BaPdSn₃ intermetallic (space group I4mm, no. 107), neutral Pd-on-Sn antisite defect (8-fold site), 25-atom supercell | hybrid DFT (HSE06) | density of states within about 0.4 eV of the Fermi level 0.342 states/eV per atom
VPt5Ni6 (space group Immm) | TM | density of states within about 0.4 eV of the Fermi level 1.348 states/eV per atom
TiCu₂ intermetallic (space group Cmcm, no. 63), (100) facet, 3.9-Å-thick slab | WC | density of states within about 0.4 eV of the Fermi level 1.101 states/eV per atom
V13Cr3 (space group Amm2), neutral V-on-Cr antisite (next to 1 Cr and 7 V), 32-atom cell | DFT (PBEsol) | density of states within about 0.4 eV of the Fermi level 1.421 states/eV per atom
ordered TiFe₂Al₀.₅Ga₀.₅ (space group Pmma, no. 51), Hf substitutional on Ti (14-fold site), doped with 25% hafnium | r2SCAN+rVV10 (remark: doubtful) | density of states within about 0.4 eV of the Fermi level 0.590 states/eV per atom | spin polarisation near the Fermi level -20.50 % | net spin moment of the cell 11.46 μB | largest spin moment on one atom 2.296 μB
indium selenide In₃Se₄ (space group R3̄m, no. 166), Hf substitutional on In (6-fold site), 1 of 12 replaced | HSE06+D3(BJ) | density of states within about 0.4 eV of the Fermi level 0.265 states/eV per atom
lanthanum scandium rhodium germanide La₂ScRh₄Ge₃ (space group C222, no. 21), As substitutional on Ge (5-fold site), 1 of 9 replaced | HSE12s | density of states within about 0.4 eV of the Fermi level 0.444 states/eV per atom
cobalt antimonide Co₁₇Sb (space group C2/m, no. 12), mid pair | DFT (PBEsol) | density of states within about 0.4 eV of the Fermi level 0.979 states/eV per atom | spin polarisation near the Fermi level -45.11 % | net spin moment of the cell 50.27 μB | largest spin moment on one atom 1.643 μB | interaction energy of the pair (negative for attraction) -0.036 eV
MnFePd₂Ni₄ intermetallic (space group Pmm2, no. 25) | GAM | density of states within about 0.4 eV of the Fermi level 0.744 states/eV per atom | spin polarisation near the Fermi level -56.16 % | largest spin moment on one atom 3.688 μB
TaCo3 (space group P63/mmc), Cu substituting for Co, 1 in 18 | HISS (remark: doubtful: the cells may be in different spin or electronic states, so their differences needn't come from the stated change) | density of states within about 0.4 eV of the Fermi level 0.341 states/eV per atom
tungsten titanium vanadium oxide W₂TiVO₈ (space group Pmm2, no. 25), neutral W vacancy (site 2 of 2), 24-atom supercell | WC | density of states within about 0.4 eV of the Fermi level 0.271 states/eV per atom | spin polarisation near the Fermi level 27.04 % | net spin moment of the cell 2.847 μB | largest spin moment on one atom 0.961 μB
LaYAgZn intermetallic (space group P4mm, no. 99) | GAM | density of states within about 0.4 eV of the Fermi level 1.090 states/eV per atom
ε-TiO, Fe substitutional on Ti (6-fold site), 1 of 18 replaced | hybrid DFT (HSE06) | density of states within about 0.4 eV of the Fermi level 0.107 states/eV per atom | spin polarisation near the Fermi level 15.11 % | net spin moment of the cell 4.789 μB | largest spin moment on one atom 3.552 μB
HfTaSe₂Te₂ (space group P2/m, no. 10) | DFT (r2SCAN) | density of states within about 0.4 eV of the Fermi level 0.401 states/eV per atom
YPd₆Ga₄ intermetallic (space group P6̄m2, no. 187), neutral Ga vacancy (9-fold site), 33-atom supercell | AM05 | density of states within about 0.4 eV of the Fermi level 0.406 states/eV per atom
niobium sulfide Nb₃S₄ (space group P6₃/m, no. 176) | hybrid DFT (HSE06) | density of states within about 0.4 eV of the Fermi level 0.318 states/eV per atom